First-principles data

According to r2SCAN+rVV10, RhGeS3 (P21/m) has a modulus of elasticity in shear of 26.6 GPa, an elastic modulus (E) of 67.8 GPa, a negative ratio of transverse to axial strain of 0.27, a mass per unit volume of 4.92 g cm⁻³, a B of 41.2 GPa and a universal anisotropy index (5G_V/G_R + K_V/K_R − 6) of 4.8. According to r2SCAN+U, FeSn(BO3)2 (P-1) has a modulus of elasticity in shear of 65.7 GPa, an elastic modulus (E) of 174 GPa, a negative ratio of transverse to axial strain of 0.32, a mass per unit volume of 4.92 g cm⁻³, a B of 155 GPa and a universal anisotropy index (5G_V/G_R + K_V/K_R − 6) of 1.6.